HSE06 on r²SCAN geometries run on low-density amorphous InGaZnO4 (4.75 g/cm³), O atom (bonded to 1 In and 2 Zn; 3.04 Å from the defect) at interstitial H (charge -1; as a hydroxyl; nearest metals Zn at 2.4 Å, In at 2.6 Å, In at 2.6 Å, In at 2.9 Å and Zn at 3.2 Å) (remark: such values missed their lab check; a learned potential made the glass; it may ionize in a larger cell; metals trap two of the electrons, and in HSE06 such forms are almost never as stable as charge +1) finished: ¹⁷O quadrupolar coupling constant C_Q = 4.57 MHz
HSE06 ΔSCF on r²SCAN+rVV10 geometries run on hydroxylated (-111) face of monoclinic-phase HfO2 bearing 2.3 terminal and 2.3 bridging OH groups per square nanometer, surface Hf atom (bonded to 6 O, and to Cl of the adsorbate; 1.6 Å below the adsorbate-free surface's top heavy atom; one of 2 alike) beside the adsorbed product of the step O-H* + TiCl4 → O-TiCl3* + HCl, at a coverage of 0.76/nm² (remark: its lab check passed, but had no case like this; its calibration, in a metal, may not carry over; the product may have lower forms; less sure for a transition metal in a compound) finished: Hf 4f7/2 core-level binding energy (CLBE, from the surface's pre-adsorption vacuum level, aligned to one measured peak) = 21.56 eV
PBEsol ΔSCF on r²SCAN+rVV10 geometries run on hydroxylated α-cristobalite SiO2(101) (single silanols, 4.9 OH/nm²), surface O atom (bonded to Si, and to Hf of the adsorbate; 0.3 Å below the adsorbate-free surface's top heavy atom) beside the adsorbed product of the step O-H* + HfCl4 → O-HfCl3* + HCl, at a coverage of 0.61/nm² (remark: its lab check passed, but had no case like this; the product may have lower forms) finished: O 1s core-level binding energy (CLBE, from the surface's pre-adsorption vacuum level, aligned to one measured peak) = 537.32 eV, O 1s chemical shift referenced to the substrate's own O 1s line = -0.63 eV
r²SCAN-D4//ωB97X-D3(BJ) run on dissociative electron ionisation of an isolated MoOClI molecule giving neutral MoClI, O⁺ and 2 outgoing electrons (remark: not checked against measurements) finished: thermodynamic threshold (T = 0 K) = 20.42 eV
DFT (r2SCAN) run on F at the (10-11)[1-210] symmetric tilt grain boundary of hcp Ru, areal solute density 1/0.66 nm⁻² (remark: only its sign was checked against measurements) finished: effect of solute on work of separation, per solute atom, Rice-Wang (positive = cohesion-enhancing, negative = embrittling), ground-state solute site on either fracture surface = -4.48 eV, ΔW_sep (solute at its lowest-energy fracture-surface site) = -1.09 J m⁻²
ωB97M-V//ωB97X-D3(BJ) run on gas-phase dissociation Ir(allyl)(CO)2 → Ir(CO)2 + allyl (remark: not checked against measurements) finished: BDE at 0 K = 3.35 eV
optB88-vdW//r²SCAN+rVV10 run on clean molybdenum (110) surface, reaction MoCl5 → MoCl5* (between the inhibitors) at a full inhibitor layer of butylamine (bound by BuNH2 → C4H10N* + ½ H2; 5.9 per nm²), less one molecule per cell,, lateral cell area: 1.54 nm² (remark: not checked against measurements; the adsorbed precursor is ionized, so this holds only at about one per cell; the top may be a constrained point on the way into the layer) finished: activation energy Ea referenced to the adsorbed state = 0.73 eV
DFT (r2SCAN) run on Si in Fd-3m, periodically ordered alloy containing 1 Se_Si per 16 Si lattice sites, electrically neutral F-43m cell of Si15Se, tensile test along [111], fully relaxed apart from the imposed strain (remark: the structure may change to another form before the highest stress) finished: shortest Si–Se bond length at peak stress among bonds present in the unstrained crystal = 2.47 Å, largest separation of initially neighbouring silicon and selenium atoms at the highest stress reached = 4.19 Å, minimum Si–Si distance at maximum stress among atoms that are neighbors in the unstrained crystal = 2.31 Å, d_max(Si–Si) at peak stress over the neighbour pairs of the undeformed lattice = 2.80 Å
DFT (r2SCAN) run on interstitial O in amorphous In-Ga-Zn oxide (In:Ga:Zn = 4:1:1), at a site where it rests at charge 0 as a peroxide ion, with O bonded to Ga at 1.89 Å, In at 2.26 Å, and O bonded to Zn at 1.98 Å, In at 2.21 Å, Ga at 2.21 Å (remark: a learned potential made the glass; not checked against measurements, and a related check on crystals missed; the RPA puts such levels lower in energy; one site in one model; includes a lasting rearrangement of the glass) finished: trap depth Ec − Et (0/2-) = 0.88 eV
DFT (r2SCAN) run on CuAl2 in I4/mcm, free-standing 1.12 nm thick (101) film, 18 atomic layers, both faces Al-terminated and cut 0.34 Å above the next Cu layer, 300 K, current along [010] (remark: not checked against measurements; partly reconstructed from the ideal cut) finished: ballistic Landauer conductance per width = 8.72 G₀/nm, ballistic conductance per unit area = 0.602 ×10¹⁵ S/m², ballistic G/A as a fraction of the bulk value = 0.648, conductivity ratio σ/σ_bulk assuming equal, constant relaxation times = 0.425
r²SCAN+rVV10 run on otherwise hydrogen-covered (000-1) face of 4H-SiC with bilayer steps, reaction SiHCl3(g) → SiHCl2* + Cl* (dissociative adsorption; SiHCl2 goes to the C atom and Cl to the Si atom) at an atom of a step's edge and the lower terrace's nearest (bare Si and bare C), 2.62 nm² slab cell finished: d(Si-C) of the new bond, product = 1.94 Å, d(Cl-Si) of the new bond, product = 2.12 Å
r²SCAN+rVV10 run on acetylacetone (enol) adsorbed on Ge(100)-(2×1), with one Cl on each dimer atom, coverage 0.78 per nm², intact finished: E_def(surface) = 0.00 eV, deformation energy of the adsorbate = 0.01 eV, interaction energy (E_int) of the distorted fragments, adsorbate and surface = -0.39 eV, adsorption energy contribution from nonlocal vdW correlation = -0.25 eV
PBEsol ΔSCF on r²SCAN geometries run on anatase TiO2, magnesium substitutional on titanium (Mg_Ti), charge 0, atom: Ti with 6 O at 1.78 to 2.03 Å, 3.2 Å from the defect (remark: such values missed their lab check, which had only other elements; metastable, as the same atoms form a lower defect) finished: ΔBE(Ti 2p) vs. defect-free bulk = -0.26 eV
ωB97M-V//ωB97X-D3(BJ) run on gas-phase dissociation ZrCl2(OMe)⁻ → ZrCl2⁻ + OCH3 (remark: not checked against measurements) finished: 0 K dissociation energy = 4.62 eV
DFT (r2SCAN) run on amorphous oxide with a metal composition of In:Ga:Zn = 5:1:6, O atom (bonded to 1 In and 3 Zn; 3.16 Å from the defect) at interstitial H (charge -1; as H on metal; nearest metals Zn at 1.6 Å, In at 2.0 Å, Zn at 3.0 Å, Ga at 3.1 Å and Zn at 3.2 Å) (remark: such values missed their lab check; a learned potential made the glass; usually not the lowest form at this charge) finished: ¹⁷O quadrupolar coupling constant C_Q = 2.31 MHz, electric field gradient asymmetry parameter = 0.20
transition-state theory on r²SCAN+rVV10 run on amorphous Al2O3 surface with an OH density of 7.2 nm⁻², reaction BuPO3H2 → O2P(OH)Bu* + H* (by O-H scission; BuPO3H2 = butylphosphonic acid), 1.11 nm² periodic slab, gas held at 10 Pa (remark: this method missed its lab check on sticking probabilities; one patch of a glass that a learned potential made; other bonds change too; the slab has a lower form; with estimated vibrations) finished: log10 of the attempt frequency for reaction from the adsorbed state in s⁻¹ at 250 °C = 15.2, log10[k(250 °C)/s⁻¹] for the adsorbed precursor state reacting = 7.1
ωB97M-V/SMD//B3LYP-D4 run on aqueous cleavage of the Sn-O bond of Sn(CH3)(OH)2-OSn(OH)2CH3 (a cluster model of a tin-oxo resist) by HF2⁻ with NH4⁺, extra explicit H2O: 3, etchant: 1 mol/L, preassociated, pathway: metal binds incoming ligand first (remark: this method missed its lab check; includes the metal's uptake of water; the metal may hold too few waters; forms with a further bridge, which can be much lower, were left out) finished: electronic energy of the third intermediate relative to the separated reactants (with the bond whole and a new group other than water on the metal) = -122.7 kJ/mol, ΔE_elec of TS4 (Sn–O cleavage) vs. separated reactants = -100.6 kJ/mol, E_elec(PC) rel. to isolated reactants = -113.3 kJ/mol
PBEsol on r²SCAN geometries run on AlN in P63mc, IDB* inversion domain boundary on (10-10), biaxially compressed by 2% in the plane (remark: not checked against measurements) finished: fault energy per unit area = 310 mJ/m²
DD-r²SCAN run on zincblende Si0.5Ge0.5 in F-43m, antimony-boron pair (Sb_Si–B_Si), ordered alloy, lowest-energy configuration for each charge state (remark: not checked against measurements) finished: relaxation volume ΔV_rel of the 0 charge state = -4.3 Å³, lowest (most negative or least positive) strain derivative of the formation energy among defect orientations, (001) biaxial tension, q = 0 = 26 meV/%, biaxial strain coefficient of the defect formation energy ((001) plane, tensile positive), highest value over all orientations, charge state 0 = 32 meV/%, strain derivative of the defect formation energy for uniaxial stress along [110] (tensile strain positive), charge state 0, minimum over defect orientations = 9 meV/%, strain sensitivity of the defect formation energy under [110] uniaxial tensile stress, signed maximum over orientations (q = 0) = 16 meV/%
HSE06 on r²SCAN geometries run on indium gallium oxide (amorphous, 1 In per 5 Ga), Ga atom (bonded to 5 O; 3.99 Å from the defect) at an O vacancy holding one H (charge +1; as H on metal; the missing O was bonded to 3 Ga; nearest metals Ga at 2.0 Å, Ga at 2.2 Å, Ga at 2.7 Å, Ga at 3.0 Å and Ga at 3.3 Å) (remark: such values missed their lab check; a learned potential made the glass; includes a lasting rearrangement of the glass) finished: C_Q(⁷¹Ga) = 27.3 MHz
LAK ΔSCF on r²SCAN geometries run on amorphous form of Ga2O3, Ga atom (neighbours O at 1.83, 1.88 and 1.88 Å; H at 1.52 Å; nearest metal Ga at 3.03 Å; 1.52 Å from the defect) at interstitial H (charge -1; as H on metal; nearest metals Ga at 1.5 Å, Ga at 2.9 Å, Ga at 2.9 Å, Ga at 3.0 Å and Ga at 3.0 Å) (remark: not checked against measurements; a learned potential made the glass; usually not the lowest form at this charge; includes a lasting rearrangement of the glass; without the cell's charged background, about 0.2 eV higher per unit of positive charge) finished: core-electron binding energy shift ΔCEBE of Ga 2p from the Ga mean in the defect-free film = -0.35 eV
ωB97M-V/SMD//B3LYP-D4 run on aqueous Ge(GeH3)F2-H, before any attack on the bond shown by the dash finished: Wiberg bond index of the Ge–H bond to the leaving group = 0.91, q_IAO(central Ge) = 1.17 e, IAO charge q(H) of the leaving atom = -0.09 e, HOMO eigenvalue = -10.334 eV, lowest unoccupied molecular orbital (LUMO) energy (state may be diffuse) = 1.119 eV
ωB97M-V//ωB97X-D3(BJ) run on the reactant complex of the gas-phase reaction MoO2Br2 + cyclo[NHSiH2NHSiH2] → MoO2(NHSiH2NHSiH2Br)Br, singlet; second reactant: a molecular model of a silazane ring of two Si; surface modeled: silicon nitride (remark: not checked against measurements; a structure keeps a stray imaginary mode) finished: ΔH(298 K) relative to separated reactants = -56.0 kJ/mol
hybrid DFT (HSE06) run on cubic In2O3, sulfur substitutional on oxygen (S_O), charge +3, spin 1/2, about C1 symmetry, nucleus: O with 1 S at 1.59 Å and 2 In at 2.42 to 2.44 Å, 1.59 Å from the atom with the most spin (remark: this charge is never the stable one) finished: PAW-sphere p spin population of the atom = 0.205 electrons